First-principles data

GGA-PBEsol predicts that the (100) surface of Pt-Ni-Cu compound PtNi₂Cu₅ [I4/mmm, tetragonal] (3.6 Å film) has a mean nearest-neighbour distance of 2.418 Å, a film thickness (nucleus to nucleus) of 1.862 Å and a minimum interatomic distance of 2.368 Å.

HSE06 gives gold tin antimonide (AuSnSb) [F4̄3m, cubic] a mean atomic volume of 26.1 Å³/atom.

r²SCAN predicts that substitutional tin on the gallium site in chalcopyrite GaAgSe₂ [I4̄2d, tetragonal] (1 in 8) has a substitution energy of 1.55 eV.

vdW-DF-cx gives substitutional tin on the phosphorus site (site 4 of 5) in Al₂In₄NP₅ [Pm, monoclinic] (1 in 10) (remark: doubtful: the moment doesn't fit the electron count, so bands are partly filled on this k-mesh) a total magnetization of the cell of 0.556 Bohr magnetons and a maximum site-projected spin moment of 0.180 Bohr magnetons.

LDA gives substitutional indium on the germanium site in GeO₂ [Ama2, orthorhombic] (1 in 12) a total magnetization of the cell of 1 Bohr magnetons and a maximum site-projected spin moment of 0.608 Bohr magnetons.

HSEsol predicts that a neutral fluorine interstitial in Pt₃TeS₃Se₂ [P3m1, trigonal] (36-atom cell) has a N(E) within ~0.4 eV of E_F of 0.102 states/eV per atom.

vdW-DF2 predicts that substitutional phosphorus on the tellurium site in VCu₃Se₂Te₂ [Cmm2, orthorhombic] (1 in 8) has a calculated maximum bandgap in the neighbourhood of the Fermi energy of 0.457 eV and a calculated energy gap between occupied and unoccupied states of 0.000 eV.

GGA-PBEsol predicts that Sr substituting for K (10-fold site) in K5PdO2Br [P4/mmm] (1 in 20) has a substitution energy of -0.61 eV.

r²SCAN gives the (110) surface of Sr-Sn compound SrSn₄ [Cmcm, orthorhombic] (9.1 Å film) a WF of 3.28 eV.

SOGGA gives the Cr-Pd compound Cr₃Pd [Pm3̄n, cubic] a formation energy per atom of 0.20 eV/atom.

GGA-PBEsol gives Sc₆PAs₅ (010) [C2/m, monoclinic] (11.4 Å film) a N(E) within ~0.2 eV of E_F of 0.267 states/eV per atom.

r²SCAN predicts that Cd₂Zn₂HgSTe₄ [C2, monoclinic] has a mean atomic volume of 30.2 Å³/atom.